Computed values

* AgPSe [Pnma]: hybrid DFT (HSE06) (remark: doubtful: it includes the strain energy of another functional's geometry) formation energy -0.10 eV per atom
* stannite Cu₂HgSnSe₄: hybrid DFT (HSE06) formation energy -0.39 eV per atom
* Rh₂Sn [Pnma]: hybrid DFT (HSE06) (remark: doubtful: it includes the strain energy of another functional's geometry) formation energy -0.55 eV per atom
* Nb₃W₃Mo₂ [Immm]: DFT (r2SCAN) formation energy -0.09 eV per atom
* K₄AuCuAs₂ [C2/m]: SCAN (remark: doubtful: it includes the strain energy of another functional's geometry) formation energy -0.56 eV per atom
* Mg₃Zn₃S₄Se₂ [P3m1]: DFT (LDA) formation energy -1.09 eV per atom
* InNbO4 [I41/a]: BEEF-vdW formation energy -2.23 eV per atom
* CaGa4 [I4/mmm]: hybrid DFT (HSE06) (remark: doubtful: it includes the strain energy of another functional's geometry) formation energy -0.38 eV per atom
* MgGaAlS3Te [P1]: DFT (PBEsol) formation energy -0.89 eV per atom
* LiZnCl3 [C2/m]: rVV10 formation energy -1.58 eV per atom
* Zr2ZnN [Cmcm]: hybrid DFT (HSE06) formation energy -1.11 eV per atom
* WMo₂ReSe₈ [Pm]: optB86b-vdW (remark: doubtful: it includes the strain energy of another functional's geometry) formation energy -0.49 eV per atom
* InGa₂Te₃ [C2/m]: OFR2 (remark: doubtful: it includes the strain energy of another functional's geometry) formation energy -0.37 eV per atom
* Cs₅Hg₁₉ [I4/m]: MS0 (remark: doubtful: it includes the strain energy of another functional's geometry) formation energy -0.29 eV per atom
* TiIrGe [Pnma]: PET-MAD-S 1.6 (machine-learned potential) formation energy -0.78 eV per atom
* chalcopyrite ZnSiSb₂: DFT (PBEsol) formation energy 0.05 eV per atom